crystal  symmetry  functional  formation energy [eV/atom]
BaIrRhP2  No. 119  hybrid DFT (HSE06)  -1.08